2H-aluminum nitride, (Li_{Al}–O_{N}) defect complex, charge +1, spin 1, about Cs symmetry, nucleus: Al with 4 N at 1.87 to 1.92 Å, 1.92 Å from the atom with the most spin, mean of 2 alike | hybrid DFT (HSE06) (remark: the isotropic part lacks core polarization) | principal ²⁷Al hyperfine coupling of smallest magnitude -9.95 MHz | intermediate-magnitude principal value of the ²⁷Al hyperfine tensor -12.7 MHz | ²⁷Al principal hyperfine constant A_ii (largest in magnitude) -13.0 MHz